First-principles data

vacuum-separated HfO2 (101) slab containing 6 cation planes and constructed from the tetragonal structure (space group P42/nmc), indices referred to a 3.6 × 3.6 × 5.2 Å cell, clean surfaces, 2 Dy substituting for Hf and 1 O vacancy per 45 Å² surface cell, dopants in the top cation layer / r2SCAN+rVV10 (remark: not checked against measurements; the doped film is only metastable) / solution energy (taking up bixbyite Dy2O3 and giving off monoclinic HfO2) -0.875 eV per Dy / change on doping in the vacuum-level step (face near the dopants minus far face) -0.08 eV
the reaction CO* → C* + O* on Rh(111) precovered with 4.0 CHC per nm², 1.01 nm² cell / RPBE//rev-vdW-DF2 (remark: the barrier may be too high, as the path starts above the reactants' lowest state; the surface itself rearranges; the layer rearranges into a higher form than its reference, and a lower one may exist) / energy of the transition state relative to the gas-phase reactant 2.07 eV / energy of the transition state less that on the clean surface, both relative to the gas 0.62 eV
tetragonal (P42/nmc) ZrO2 with Al on 6.25% of the cation sites and compensating vacancies on 1.56% of the O sites, clamped to the polar phase's (001) plane at -2% biaxial strain, in its own lowest orientation, one quasi-random Zr30Al2O63 cell / r2SCAN+rVV10 (remark: not checked against measurements) / shortest edge of the pseudocubic cell 4.943 Å / middle edge of the pseudocubic cell 5.109 Å / longest edge of the pseudocubic cell 5.151 Å
CHCHCHCC adsorption on Ni-terminated δ-Ni2Si(100), axes ordered b < a < c / rev-vdW-DF2 / net Bader charge on the adsorbate -1.89 e / work function change on adsorption (one adsorbate per 1.05 nm²) -0.43 eV / highest harmonic wavenumber of the adsorbate 3084 cm-1
wurtzite CdSe (space group P63mc), interstitial Mo / DD-RSH-CAM (remark: a lower state may be missing; this method missed its lab check on levels) / zero phonon line (electron capture at charge +3) 1.11 eV / relaxation energy (electron capture at charge +3) 0.59 eV / mean phonon energy (electron capture at charge +3) 16 meV / lower bound on the Huang Rhys factor (electron capture at charge +3) 37.6 / classical barrier to nonradiative capture (electron capture at charge +3) 0.11 eV / emission peak if radiative (electron capture at charge +3) 0.52 eV
(2×1)-reconstructed Si(001) with all other surface sites left bare, band of the bend of GeH bonded to three Si (2 modes per cell) at the reacting site before the step Cl* + H* → HCl(g) (at neighbouring atoms of two dimers in one row (Ge-Cl and Ge-H)), A_cell = 2.4 nm² / PBEsol (remark: not checked against measurements; rough, from few k-points) / infrared intensity (per cell, summed over both in-plane directions) 760 km/mol
cobalt monosilicide (CoSi) (space group P2_13), Ni on the Si site (Ni_Si) / r²SCAN (remark: it's magnetic in only some functionals) / relaxation volume (216-site supercell) 2.1 Å³ / distance from the defect atom to the nearest Co atom 2.41 Å / Bader charge of the Ni defect atom -0.03 e / local magnetic moment of the Ni defect atom along the cell's 0.60 μB
a-InGaZnO4 cooled at a rate of 270 × 10¹² K/s, O atom (bonded to 2 In, 1 Ga and 1 Zn at 1.85 to 2.57 Å), defect-free, melt-quenched sample 6 / r2SCAN with semicore states (remark: such values missed their lab check; a learned potential made the glass) / quadrupole coupling C_Q of ¹⁷O 2.10 MHz